Computed values

## SiGe2P4 (P21/m)
r2SCAN results
E_f: 0.20 eV atom⁻¹

## ZrNbO4 (I-4m2)
PBEsol results
E_f: -3.00 eV atom⁻¹

## bismuth nickel oxide (BiNiO3) (R3c, rhombohedral)
vdW-DF-cx results
remark: doubtful: it includes the strain energy of another functional's geometry
E_f: -1.22 eV atom⁻¹

## NbCo5PtAl (Amm2)
PBEsol results
E_f: -0.23 eV atom⁻¹

## Sc2Bi2Sb2S9 (Cm)
r²SCAN+D3(BJ) results
E_f: -1.00 eV atom⁻¹

## Al2InTlPo4 (P4/nbm, tetragonal)
rSCAN results
remark: doubtful: it includes the strain energy of another functional's geometry
E_f: -0.31 eV atom⁻¹

## PdFeBaP2 (F222, orthorhombic)
MACE-MPA-0 (machine-learned potential) results
E_f: -0.73 eV atom⁻¹

## CN2OSe2 (P2_12_12_1, orthorhombic)
r²SCAN+D3(BJ) results
E_f: 0.41 eV atom⁻¹

## CoLuF5 (C2/c, monoclinic)
PBEsol results
E_f: -2.94 eV atom⁻¹

## Al2Co8MoTi (P3m1, trigonal)
r2SCAN results
remark: doubtful
E_f: -0.14 eV atom⁻¹

## ZrSeTe (I2_12_12_1, orthorhombic)
r2SCAN results
E_f: -0.97 eV atom⁻¹

## VK3Te4 (I-43m, cubic)
r²SCAN+D3(BJ)-ATM results
E_f: -0.88 eV atom⁻¹

## MoVSiGe3 (Cm, monoclinic)
LDA results
remark: doubtful: it includes the strain energy of another functional's geometry
E_f: -0.29 eV atom⁻¹

## MnAg3 (P4/nmm)
PBEsol results
E_f: 0.17 eV atom⁻¹

## AgCu4Ir (P3m1, trigonal)
HSE06 results
E_f: 0.13 eV atom⁻¹

## CsRbSnF6 (P312)
HSE06 results
E_f: -2.84 eV atom⁻¹